DFT results

1. 4H-SiC, iron in an interstitial position (Feᵢ), 4H polytype, charge 0, spin 1, about C3v symmetry, nucleus: Si with 4 C at 1.87 to 1.94 Å and 1 Fe at 2.33 Å, 2.33 Å from the atom with the most spin, mean of 3 alike: hybrid DFT (HSE06) (remark: the isotropic part lacks core polarization) Si-29 contact hyperfine constant -0.74 MHz, axial spin-dipolar term b of the ²⁹Si A-tensor (A∥ = a_iso + 2b) -1.47 MHz